| crystal | symmetry | theory | electron mass parallel to the a-axis [m_e] | c-axis electron effective mass [m_e] | electron effective mass along b [m_e] |
|---|---|---|---|---|---|
| La2GaSbO7 | Imma | DFT-r2SCAN | 0.36 | 0.38 | 0.39 |